First-principles data

## reaction Ru(EtCp)(dmpd)* + O* → Ru(EtCp)* + CH3C(CH2)CHC(CH3)CH2O* on Ru(0001) precovered with 7.5 O per nm², 1.59 nm² cell, dmpd: 2,4-dimethylpentadienyl
harmonic transition-state theory on RPBE//rev-vdW-DF2 results
remark: the barrier may be too low, as DFT didn't follow the whole path; the path may rise further; only an estimate, as no saddle converged; may be too fast, as any rise to the separated fragments isn't counted
log10 k_fwd (s⁻¹ per site, unit coverages) at 200 °C: -18.0
log10 k_fwd (s⁻¹ per site, unit coverages) at 300 °C: -12.3
log10 k_fwd (s⁻¹ per site, unit coverages) at 400 °C: -8.3

## reaction Rh(C2H4)2(acac)* → Rh(C2H4)2* + acac* on Rh(111) precovered with 6.4 CH3 per nm², 1.57 nm² cell, acac: acetylacetonate
harmonic transition-state theory on optB88-vdW//rev-vdW-DF2 results
remark: the same calculation in rev-vdW-DF2 missed its lab check on clean surfaces' barriers; the barrier may be too high, as the path starts above the reactants' lowest state; the saddle is mainly another motion than the bond's breaking; may be too fast, as any rise to the separated fragments isn't counted
lg(k_fwd/s⁻¹) at 200 °C: -7.9
lg(k_fwd/s⁻¹) at 300 °C: -4.7
lg(k_fwd/s⁻¹) at 400 °C: -2.5
log₁₀ of the reaction probability per gas-surface collision at 300 °C, without blocking by the layer: -11.9

## reaction Ir(EtCp)(chd)* → Ir(EtCp)* + chd* on Ir(211), chd: 1,3-cyclohexadiene
harmonic transition-state theory on RPBE//rev-vdW-DF2 results
remark: an adsorbate's ring lies on the surface, and has nearly left its metal; no saddle was found on the path
lg(k_fwd/s⁻¹) at 200 °C: 7.9
lg(k_fwd/s⁻¹) at 300 °C: 9.0
lg(k_fwd/s⁻¹) at 400 °C: 9.8
log10 of the reverse rate constant in s⁻¹ at 300 °C, per site at unit coverages: -6.7